{"formula": "Fe2Si", "sg": "#139", "case": "(001) surface plane, 13.2 Å slab", "xc": "r2SCAN", "N(E) within ~0.2 eV of EF [states/eV per atom]": 0.725, "spin polarization near EF [%]": -38.80, "maximum local spin moment [Bohr magnetons]": 2.559}
{"formula": "PdZnZr2", "sg": "#123", "case": "(110) surface plane, 9.5 Å slab", "xc": "PBE", "N(E) within ~0.2 eV of EF [states/eV per atom]": 1.230}